Simulation summary

| crystal | system | functional | remark | Δ‡G at 25 °C (greatest increase from the reactants or any preceding local minimum) [kJ mol⁻¹] | log10 of the Eyring rate constant per bond (s⁻¹) at 25 °C and 1 M preassociated etchant |
|---|---|---|---|---|---|
| the aqueous cleavage of the Si-Ge bond of Si(GeH3)2(OH)-GeH3 (a cluster model of SiGe) by HF with H3O⁺ | 3 further explicit waters, etchant at 1 mol/L, its parts already together, associative path | LC-ωPBE-D3(BJ)/SMD//B3LYP-D4 | this method missed its lab check; ωB97M-V's barriers for Ge and SiGe are far above those from measured etch rates | 127.2 | -9.5 |